We ran GGA-PBE on orthorhombic Si3C2Ge (space group Pmm2, orthorhombic) and found that its density of states within about 0.4 eV of the Fermi energy is 0.137 states/eV per atom. When rhombohedral ScGaSb2 (space group R-3m, rhombohedral) is calculated with WC, the density of states within about 0.4 eV of the Fermi energy is 0.634 states/eV per atom. When CuAu-type LiBi is calculated with LAK, the density of states within about 0.4 eV of the Fermi energy is 0.305 states/eV per atom. When cubic double perovskite Ba2NaOsO6 is calculated with GGA-PBE (remark: doubtful), the density of states within about 0.4 eV of the Fermi energy is 0.408 states/eV per atom, the near-EF spin polarization is 18.00 % and the highest spin moment of any atom is 0.135 μ_B. When tetragonal IrGa3 (space group P4_2/mnm, tetragonal) is calculated with GGA-PBE, the density of states within about 0.4 eV of the Fermi energy is 0.207 states/eV per atom. When Bi substituting for Mo (site 1 of 3) in Mo3ReS8 (space group Pmm2) (1 in 6) is calculated with vdW-DF-cx, the density of states within about 0.4 eV of the Fermi energy is 0.414 states/eV per atom. We ran r2SCAN+D3(BJ) on substitutional bromine on the tellurium site (Br_Te) (site 4 of 8) in monoclinic VMo3Te8 (space group Pm, monoclinic) (substitution level 1/16) and found that its density of states within about 0.4 eV of the Fermi energy is 0.343 states/eV per atom. We ran r²SCAN on a neutral oxygen interstitial defect (O_i) in rhombohedral HfNbC2 (space group R-3m, rhombohedral) (calculated in a cell of 28 atoms) and found that its density of states within about 0.4 eV of the Fermi energy is 0.240 states/eV per atom. When SeS (space group P4/mmm) is calculated with PBEsol+D3(BJ), the density of states within about 0.4 eV of the Fermi energy is 0.475 states/eV per atom. When neutral antisite titanium on the zirconium sublattice (Ti_Zr) in orthorhombic HfZrTiN3 (space group Imm2, orthorhombic) (calculated in a cell of 30 atoms) is calculated with GGA-PBEsol, the density of states within about 0.4 eV of the Fermi energy is 0.394 states/eV per atom. When substitutional carbon on the nitrogen site (C_N) (site 3 of 3) in rhombohedral HfTi4N5 (space group R-3m, rhombohedral) (C doping level: 6.67%) is calculated with GGA-PBEsol, the density of states within about 0.4 eV of the Fermi energy is 0.381 states/eV per atom. When substitutional cadmium on the indium site (Cd_In) (site 3 of 6) in trigonal In2NAs (space group P3m1, trigonal) (Cd doping level: 16.7%) is calculated with GGA-PBEsol, the density of states within about 0.4 eV of the Fermi energy is 0.226 states/eV per atom. We ran GGA-PBEsol on hexagonal Ti6SeS5 (space group P-6m2, hexagonal) and found that its density of states within about 0.4 eV of the Fermi energy is 0.568 states/eV per atom. We ran LAK on substitutional hafnium on the zirconium site (Hf_Zr) in monoclinic ZrTi3Si4 (space group Pm, monoclinic) (substitution level 1/4) and found that its density of states within about 0.4 eV of the Fermi energy is 0.320 states/eV per atom. We ran SCAN on shandite Rh3Sn2S2 (space group R-3m) and found that its density of states within about 0.4 eV of the Fermi energy is 0.455 states/eV per atom. We ran GGA-PBE on substitutional bismuth on the germanium site (Bi_Ge) in tetragonal Si2CGe (space group P-4m2, tetragonal) (Bi doping level: 25%) and found that its density of states within about 0.4 eV of the Fermi energy is 0.250 states/eV per atom. When orthorhombic chromium(III) tantalate (CrTaO4) (space group Cmmm, orthorhombic) is calculated with GGA-PBEsol, the density of states within about 0.4 eV of the Fermi energy is 0.137 states/eV per atom, the near-EF spin polarization is 83.05 % and the highest spin moment of any atom is 2.743 μ_B. When neutral antisite manganese on the cobalt sublattice (Mn_Co) in orthorhombic Mn2Co2N (space group Cmmm, orthorhombic) (calculated in a cell of 25 atoms) is calculated with GGA-PBEsol (remark: doubtful), the density of states within about 0.4 eV of the Fermi energy is 0.828 states/eV per atom, the near-EF spin polarization is 15.47 %, the total magnetic moment per cell is 30.23 μ_B and the highest spin moment of any atom is 2.118 μ_B. We ran r²SCAN on rhombohedral Hf3Zr2C5 (space group R-3m, rhombohedral) and found that its density of states within about 0.4 eV of the Fermi energy is 0.133 states/eV per atom. We ran r²SCAN on a neutral boron interstitial defect (B_i) in hexagonal elemental thallium (Tl) (space group P6_3/mmc, hexagonal) (biaxial ε∥ = -1% on (0001), 36 atoms/cell) (remark: doubtful) and found that its density of states within about 0.4 eV of the Fermi energy is 0.412 states/eV per atom. When substitutional selenium on the antimony site (Se_Sb) (next to 1 Ga and 3 In) in trigonal InGa2AsSb2 (space group P3m1, trigonal) (substitution level 1/8) is calculated with GGA-PBE, the density of states within about 0.4 eV of the Fermi energy is 0.121 states/eV per atom. We ran GGA-PBEsol on a neutral vacant zirconium site (Va_Zr) in β-zirconium monosilicide (calculated in a cell of 24 atoms) and found that its density of states within about 0.4 eV of the Fermi energy is 0.382 states/eV per atom. We ran GGA-PBEsol on substitutional germanium on the nitrogen site (Ge_N) (next to 1 Al and 3 Ga) in trigonal Ga3AlN2P2 (space group P3m1, trigonal) (substitution level 1/8) and found that its density of states within about 0.4 eV of the Fermi energy is 0.144 states/eV per atom. We ran GGA-PBEsol on a neutral Zr vacancy in C15 ZrZn2 (space group Fd-3m) (24-atom cell) (remark: doubtful) and found that its density of states within about 0.4 eV of the Fermi energy is 0.745 states/eV per atom. When orthorhombic TaNbN2 (space group Pmm2, orthorhombic) (-1% in-plane biaxial strain, (010)-oriented (hexagonal parent {11-20})) is calculated with LDA, the density of states within about 0.4 eV of the Fermi energy is 0.101 states/eV per atom. When substitutional zinc on the aluminum site (Zn_Al) (next to 6 Al, 1 Cu and 4 Pt) in trigonal PtCuAl3 (space group P-3m1, trigonal) (substitution level 1/18) is calculated with GGA-PBE, the density of states within about 0.4 eV of the Fermi energy is 0.181 states/eV per atom. We ran GGA-PBE on neutral antisite nitrogen on the carbon sublattice (N_C) in tetragonal ZrNbCN (space group P4/mmm, tetragonal) (calculated in a cell of 32 atoms) and found that its density of states within about 0.4 eV of the Fermi energy is 0.379 states/eV per atom. When substitutional bismuth on the molybdenum site (Bi_Mo) in rhombohedral BaMo6S8 (space group R-3, rhombohedral) (Bi doping level: 8.33%) is calculated with LDA, the density of states within about 0.4 eV of the Fermi energy is 0.383 states/eV per atom. We ran LDA on cubic ZrNi5 (space group F-43m, cubic) (remark: doubtful) and found that its density of states within about 0.4 eV of the Fermi energy is 1.052 states/eV per atom. We ran r²SCAN on a neutral vacant sulfur site (Va_S) in trigonal SnPtSSe3 (space group P3m1, trigonal) (calculated in a cell of 24 atoms) and found that its density of states within about 0.4 eV of the Fermi energy is 0.140 states/eV per atom. We ran r²SCAN on Bi substituting for Si (next to 5 Si, 1 Ta and 4 W) in TaW3Si8 (space group Fmmm) (1 in 16) and found that its density of states within about 0.4 eV of the Fermi energy is 0.195 states/eV per atom. We ran WC on Ga substituting for Al in TaOs2Al (space group Fm-3m) (1 in 8) and found that its density of states within about 0.4 eV of the Fermi energy is 0.072 states/eV per atom.